Simulation summary

[r2SCAN] Sr₂MgIn₈ in P4/mmm, #123: average Bader charge of Sr = 1.26 e, average Bader charge of Mg = 1.47 e, average Bader charge of In = -0.50 e
[r2SCAN] Sc₃Pd₄P₄ in Immm, #71: average Bader charge of Sc = 1.63 e, average Bader charge of Pd = -0.38 e, average Bader charge of P = -0.84 e
[r2SCAN] ZnSnP₂O₇ in P1̄, #2: average Bader charge of Zn = 1.42 e, average Bader charge of Sn = 1.57 e, average Bader charge of P = 3.88 e, average Bader charge of O = -1.53 e
[r2SCAN] YBiO₂Se in P2₁/m, #11: average Bader charge of Y = 2.16 e, average Bader charge of Bi = 1.79 e, average Bader charge of O = -1.34 e, average Bader charge of Se = -1.27 e
[r2SCAN] MnPt₂ in I4₁/amd, #141: average Bader charge of Mn = 1.04 e, average Bader charge of Pt = -0.52 e
[r2SCAN+rVV10] rock-salt ErBi: average Bader charge of Er = 1.63 e, average Bader charge of Bi = -1.63 e
[r2SCAN] MgRhAuZn in F4̄3m, #216: average Bader charge of Mg = 1.62 e, average Bader charge of Rh = -0.89 e, average Bader charge of Au = -1.16 e, average Bader charge of Zn = 0.43 e
[r2SCAN] Sr2Pt4Zn3Ge in P-4m2: average Bader charge of Sr = 1.44 e, average Bader charge of Pt = -1.09 e, average Bader charge of Zn = 0.38 e, average Bader charge of Ge = 0.32 e
[r2SCAN] Zr₄Rh₇Ge₆ in Im3̄m, #229: average Bader charge of Zr = 1.76 e, average Bader charge of Rh = -0.82 e, average Bader charge of Ge = -0.22 e
[r2SCAN] Pd₂GaAl₄ in R3̄m, #166: average Bader charge of Pd = -3.03 e, average Bader charge of Ga = -0.39 e, average Bader charge of Al = 1.61 e
[r2SCAN] WFeB₂ in Amm2, #38: average Bader charge of W = 0.91 e, average Bader charge of Fe = 0.53 e, average Bader charge of B = -0.72 e
[r2SCAN] Zr4MnIr3 in I4/mmm: average Bader charge of Zr = 1.57 e, average Bader charge of Mn = -0.19 e, average Bader charge of Ir = -2.03 e
[r2SCAN+rVV10] C₁₄H₁₃BrO₃ in P1̄, #2: average Bader charge of C = 0.19 e, average Bader charge of H = 0.07 e, average Bader charge of O = -1.19 e, average Bader charge of Br = 0.04 e
[r2SCAN+rVV10] K₂AuP in Cmcm, #63: average Bader charge of K = 0.76 e, average Bader charge of Au = -0.51 e, average Bader charge of P = -1.00 e
[r2SCAN] Mg₂ZrPd in Cmcm, #63: average Bader charge of Zr = 0.82 e, average Bader charge of Pd = -3.18 e
[r2SCAN+rVV10] Ca₆Ag₂NS in P2₁/c, #14: average Bader charge of Ca = 1.33 e, average Bader charge of Ag = -2.12 e, average Bader charge of N = -2.10 e, average Bader charge of S = -1.65 e
[r2SCAN] Ce₃Ru₂In₃ in C2/m, #12: average Bader charge of Ce = 1.16 e, average Bader charge of Ru = -1.01 e, average Bader charge of In = -0.49 e
[r2SCAN] Pd₅Ga₂Ge in Pbam, #55: average Bader charge of Pd = -0.35 e, average Bader charge of Ga = 0.62 e, average Bader charge of Ge = 0.50 e
[r2SCAN] Cs2PdHg2H4 in I4/mmm: average Bader charge of Cs = 0.81 e, average Bader charge of Pd = -0.01 e, average Bader charge of Hg = -0.11 e, average Bader charge of H = -0.35 e
[r2SCAN+rVV10] C₂₈H₃₄CdN₆O₁₀ in P1̄, #2: average Bader charge of N = -1.34 e, average Bader charge of H = 0.23 e, average Bader charge of Cd = 1.36 e, average Bader charge of C = 0.41 e, average Bader charge of O = -1.26 e
[r2SCAN] SrAcScO₄ in I4mm, #107: average Bader charge of Sr = 1.58 e, average Bader charge of Sc = 2.04 e, average Bader charge of Ac = 2.23 e, average Bader charge of O = -1.46 e
[r2SCAN] Ag₆ClF₅ in C2/m, #12: average Bader charge of Ag = 0.72 e, average Bader charge of Cl = -0.56 e, average Bader charge of F = -0.75 e
[r2SCAN+rVV10] C10H8O6Zn in C2/c: average Bader charge of Zn = 1.43 e, average Bader charge of H = 0.07 e, average Bader charge of C = 0.54 e, average Bader charge of O = -1.22 e
[r2SCAN+rVV10] Eu₂I₃Br in P3m1, #156: average Bader charge of Eu = 1.48 e, average Bader charge of I = -0.73 e, average Bader charge of Br = -0.78 e
[r2SCAN] Y3CSe2 in Fddd: average Bader charge of Y = 1.79 e, average Bader charge of C = -2.38 e, average Bader charge of Se = -1.49 e
[r2SCAN] TaPd₉Zn₂ in P4/mmm, #123: average Bader charge of Ta = 1.67 e, average Bader charge of Pd = -0.31 e, average Bader charge of Zn = 0.54 e
[r2SCAN+rVV10] Ag₂ZnI₃Br in Pmn2₁, #31: average Bader charge of Ag = 0.37 e, average Bader charge of Zn = 0.86 e, average Bader charge of I = -0.36 e, average Bader charge of Br = -0.52 e
[r2SCAN] ScTi4Pt5 in P4/mmm: average Bader charge of Sc = 1.53 e, average Bader charge of Ti = 1.43 e, average Bader charge of Pt = -1.45 e
[r2SCAN+U] Sr₂TaVO₆ in P2₁/c, #14: average Bader charge of Sr = 1.63 e, average Bader charge of Ta = 2.95 e, average Bader charge of V = 1.99 e, average Bader charge of O = -1.37 e
[r2SCAN] AgCo₅Se₈ in Cm, #8: average Bader charge of Ag = 0.36 e, average Bader charge of Co = 0.58 e, average Bader charge of Se = -0.41 e
[r2SCAN] Cu₃SiSe₂S₂ in C2, #5: average Bader charge of Cu = 0.53 e, average Bader charge of Si = 2.33 e, average Bader charge of Se = -0.87 e, average Bader charge of S = -1.09 e
[r2SCAN+rVV10] Ba8As2P3 in Cmmm: average Bader charge of Ba = 1.22 e, average Bader charge of As = -2.03 e, average Bader charge of P = -1.90 e